Simulation summary

With r2SCAN meta-GGA, we obtain for NaCl-type YSb a length of lattice vector a of 6.209 angstrom, a crystal density of 5.847 g/cc, an average nearest-neighbor distance of 3.104 angstrom and an average bond length from Y to its 6 closest atoms of 3.104 angstrom. As measured, it has a = 6.165 Å (NaCl type) and a density of 5.97 g/cm³ (cubic).
With DFT (PBEsol), we obtain for CsHF (C2/m, #12) a V/N of 22.5 Å^3/atom.
With DFT (PBEsol), we obtain for Li2LaInTe4 (P2/m, #10) a calculated band gap of 0.00 eV.
With BEEF-vdW, we obtain for HfCoGe (P4/nmm, #129) a DOS near EF (about ±0.2 eV) of 0.814 states/eV per atom.
Calculations on ordered Hf0.5Zr0.5SiO4 (I-4m2, #119) with r2SCAN meta-GGA yield a frequency of the highest optical mode at Γ in the computed cell of 1019 1/cm.
Calculations on ordered Mn3In0.5Ga0.5C (Fm-3m, #225) with r2SCAN meta-GGA yield a crystal density of 6.854 g/cc, an average nearest-neighbor distance of 2.179 angstrom, a length of lattice vector a of 8.050 angstrom, an average bond length from In to its 12 closest atoms of 2.846 angstrom and an average bond length from Ga to its 12 closest atoms of 2.846 angstrom.
Calculations on Pb3O4 (Pbam) (+4.5% uniaxial strain along [010]) with r2SCAN meta-GGA yield a largest O–ligand distance in the first coordination shell of 2.574 angstrom and an average transverse strain of -0.773 %.
With rVV10, we obtain for Mo2CrS2Se4 (P3m1, #156) (-3% biaxial strain in the (0001) plane) (remark: not the ground state; doubtful) a V/N of 19.4 Å^3/atom.
With r2SCAN meta-GGA, we obtain for Na2SrSnBr6 (R3, #146) (on the lattice of Na2CaSnBr6) an average nearest-neighbor distance of 2.893 angstrom and an average nearest-neighbor distance at the 6-coordinate Sr site of 3.038 angstrom.
With DFT (PBEsol), we obtain for ordered GaP0.8As0.2 (R3m, #160) (on the lattice of Ga5P4Sb) (remark: without LO-TO splitting) a highest Γ-point phonon frequency of 358 1/cm.
With RS-DDH, we obtain for α-CO (at 0.5 GPa) a calculated smallest valence-to-conduction band gap at the same k-point of 11.65 eV.
With r2SCAN meta-GGA, we obtain for LaPdGe (P63/mmc, #194) a room-temperature resistivity of 75.8 micro-ohm cm.